EAM (force field) predicts that Cu5Al (P-62m) has an average volume per atom of 13 Å^3/atom.

DFT-PBEsol gives KNCO (R3m) an average volume per atom of 20 Å^3/atom.

DFT (r2SCAN) gives HfRh2Co (P4/mmm) an average volume per atom of 15 Å^3/atom.

DFT-PBEsol gives MgGa2SiN4 (I-42m) (at 3 GPa) an average volume per atom of 11 Å^3/atom.